crystal	case	functional	remark	Zr 3d XPS chemical shift relative to the defect-free host [eV]
monoclinic ZrO2	S replacing O (S_O), charge +2, on the O site with 3 Zr at 2.05 to 2.16 Å, atom: Zr with 6 O at 2.04 to 2.28 Å and 1 S at 2.52 Å, 2.3 Å from the defect	HSE06 ΔSCF on r²SCAN geometries	such values missed their lab check, which had only other elements	0.26